Simulation summary

Within PW91, the (11-20) surface of CdHgTe2 (P3m1) (11.7 Å film) is found to have a CBM depth below vacuum of 4.2 eV.
Within GGA-PBEsol, As substituting for Pb in Ga4PbSi (R3m) (1 in 4) is found to have a ΔE_sub of -0.4 eV.
InAlN2 (Pm) was studied in HSE06@PBE, where its calculated Eg equals 1.9 eV. As measured, Al0.5In0.5N (alloy, wurtzite, P63mc) has an optical gap of 2.56 eV (film, sputtered on sapphire, degenerate n-type 10^20-10^21 cm-3, Burstein-Moss shifted).
Within PET-MAD-S 1.6 (machine-learned potential), GeSi3C3Sn (P3m1) is found to have a Hill shear modulus of 89.96 GPa, a VRH Young's modulus of 223.7 GPa, a C11 of 249.6 GPa, a C12 of 82.94 GPa, a C13 of 77.02 GPa and a C33 of 343.4 GPa.
Within GGA-PBEsol, a neutral Ge-site vacancy (V_{Ge}) (site 8 of 8) in SiGe2 (P3m1) (36-atom cell, Ge-rich) (remark: doubtful) is found to have an E_form of 2.2 eV.
Within PBE0@PBE, the (110) facet of LiPS3 (C2/m) (11.3 Å film) is found to have a CBM depth below vacuum of 3.5 eV.
Within r²SCAN, an As atom occupying a S lattice site (As_{S}) in a sheet of copper tungsten sulfide (6.25% As) (remark: doubtful) is found to have an E_vac − E_VBM of 5.7 eV.
Within GGA-PBE, the (11-20) facet of CuSi2P3 (P3m1) (5.6 Å film) is found to have a mean density of states in a window of roughly ±0.2 eV centred on EF of 0.457 states/eV per atom.
Within GGA-PBEsol, neutral antisite Ba on the La sublattice (Ba_{La}) in BaLaAl2Si2 (P6/mmm) (36-atom cell, from the pure elements) is found to have an E_form of 1.2 eV.
Within GGA-PBE, neutral antisite C on the N sublattice (C_{N}) in Hf2Ti2C3N (R3m) (32-atom cell, from the pure elements) (remark: doubtful: it includes the strain energy of another functional's geometry) is found to have an E_form of 1.9 eV.
Within PBE+D3(BJ), a sheet of SnBiSbTe4 (remark: doubtful) is found to have a CBM depth below vacuum of 4.3 eV.
The (10-10) facet of Li5Mg (P-62m) (4.6 Å film) was studied in RPBE, where its mean density of states in a window of roughly ±0.2 eV centred on EF equals 0.518 states/eV per atom.
Within r2SCAN+D3(BJ), a 2D sheet of antimony trisulfide (R-3m) (3 layers) is found to have a CBM depth below vacuum of 5.1 eV.
Within DFT-LDA, As substituting for S in Au3TaS2Te2 (Cmm2) (under -0.8% of biaxial strain in the (010) plane (on the ordered crystal's own axes), 1 in 8) is found to have an a-axis lattice constant of 8.106 Å, a unit-cell parameter b of 8.753 Å, a unit cell dimension c of 5.881 Å, an avg. dopant–NN distance (4 neighbors) of 2.499 Å and a lattice volume change on a per-atom basis of 0.008 %.
Within rSCAN, the (100) surface of HfTiSi2 (Pmn21) (7.4 Å film) is found to have a calculated Eg of 0.0 eV.
A 2D sheet of WMoO6 (Pm) (1 layer) was studied in rev-vdW-DF2 (remark: doubtful), where its E_vac − E_VBM equals 9.0 eV.
Within DFT-LDA, the (11-20) facet of lithium zinc antimonide (P6_3mc) (4.3 Å film) is found to have an E_vac − E_VBM of 4.5 eV.
Cu3Au-type MnPt3 was studied in GGA-PBE, where its net spin moment equals 1.1 μ_B/atom. As measured, MnPt3 (Pm-3m) has a saturation moment per atom of 1.03 μB (Cu3Au type, 77 K).
Within PET-OMat-S (machine-learned potential), the (0001) facet of hcp lithium (5.0 Å film) is found to have a surface energy of 0.5 J m⁻².
Within DFT-LDA, a 2D sheet of Ge2TeSe (Pmc2_1) (4 layers) (remark: doubtful: the gap is so narrow that the bands may be inverted) is found to have an electron effective mass m* of 0.18 m_0.
Within GGA-PBEsol, the (010) facet of ScAl3N4 (Cm) (4.8 Å film) is found to have a mean nearest-neighbour distance of 1.854 Å, a film thickness measured between the outermost atomic centers of 3.485 Å and a shortest interatomic distance of 1.800 Å.
Within PBE+D3, a S atom occupying a N lattice site (S_{N}) (site 1 of 8) in Si5GeN8 (Pm) (1 in 16) (remark: doubtful: it includes the strain energy of another functional's geometry) is found to have a ΔE_sub of 3.1 eV.
B3Al2As5 (C2) was studied in r²SCAN, where its volume per atom equals 17 Å³/atom.
HfZr5Si2O16 (I-4m2) was studied in GGA-PBEsol, where its electron effective mass m* equals 2.37 m_0.